DFT results

crystal & space group & case & theory & remark & result \\
\hline
LaPdAsF & P4/nmm & - & r2SCAN meta-GGA & - & crystal density 7.693 g/cm^3; ⟨d$_{NN}$⟩ 2.577 angstrom; a 4.120 angstrom; c-axis length 8.628 angstrom; ⟨d⟩ from the Pd site to its 4 NNs 2.558 angstrom \\
CuGaGe & F$\bar{4}$3m & - & HISS & - & calculated E$_g$ 0.00 eV \\
Rb2PbCd2Se4 & C2/m & +3% uniaxial strain along [010], other dimensions held & r2SCAN meta-GGA & without LO-TO splitting & ω$_{max}$(Γ) 196 cm⁻¹ \\
In2GaAlN4 & P-42m & - & DFT (PBEsol) & - & calculated lowest direct band-gap energy E$_{dir}$ 0.755 eV \\